DFT results

hydrogen interstitial (H_i) in amorphous In-Sn oxide with In:Sn = 9:1, O–(2 In, 1 Sn) sites, mean value
functional: DFT-r2SCAN
remark: a learned potential made the glass; not checked against measurements
energy relative to the mean O site, charge state +1: -0.10 eV